Simulation summary

Crystal & Space group & Functional & Reflection dip wavelength λ_dip [nm] & Reflectivity at the dip wavelength [%] \\
\hline
ScRu2Al2 & No. 127 & r2SCAN meta-GGA & 420 & 37 \\
MgSn3 & No. 221 & r2SCAN meta-GGA & 510 & 79 \\
Ca3Au2Zn & P4/mmm & r2SCAN meta-GGA & 490 & 35 \\
La2Pt4Zn5 & No. 69 & r2SCAN meta-GGA & 520 & 46 \\
ScSbTe & No. 139 & r2SCAN+rVV10 & 500 & 47 \\
NbCd3 & No. 221 & r2SCAN meta-GGA & 700 & 39 \\
α-diuranium trinitride & - & r2SCAN meta-GGA & 700 & 22 \\
Cu6Zn5In & No. 65 & r2SCAN meta-GGA & 580 & 43 \\
Dy4RhCd & F-43m & r2SCAN meta-GGA & 700 & 50 \\
Mg5PtIn & No. 123 & r2SCAN meta-GGA & 490 & 65 \\
Ba2Ag4Sn3Sb & P-4m2 & r2SCAN meta-GGA & 540 & 35 \\
Ti2CuAs3 & P-4m2 & r2SCAN meta-GGA & 550 & 46 \\
Y3Ru4Ga4 & No. 217 & r2SCAN meta-GGA & 510 & 43 \\
Sc6NiRh5 & Immm & r2SCAN meta-GGA & 440 & 28 \\
TiMnRuRh & F-43m & r2SCAN meta-GGA & 660 & 56 \\
Zr6CoSn2 & P-62m & r2SCAN meta-GGA & 390 & 44 \\
Sr3Ca2Al9 & R-3m & r2SCAN meta-GGA & 630 & 54 \\
TaV3Mo8 & No. 65 & r2SCAN meta-GGA & 390 & 56 \\
YScRu2 & Fm-3m & r2SCAN meta-GGA & 420 & 35 \\
AsTeO5 & No. 15 & r2SCAN meta-GGA & 580 & 8 \\
SrMgAu2Si2 & No. 164 & r2SCAN meta-GGA & 510 & 40 \\
Sr2NiZn3 & No. 25 & r2SCAN meta-GGA & 420 & 55 \\
Zr3Te4 & No. 12 & r2SCAN+rVV10 & 680 & 29 \\
AgAl6 & P-1 & r2SCAN meta-GGA & 670 & 79 \\